DFT results

Formula, Case, Functional, d(B–I) for the bond formed by the reaction [Å], Mayer bond order for the boron–iodine bond established in the course of the reaction
pre-reaction complex of the gas-phase ligand exchange CuI + BCl3 → CuCl + BCl2I, singlet spin state, ωB97X-D3(BJ), 5.30, 0.00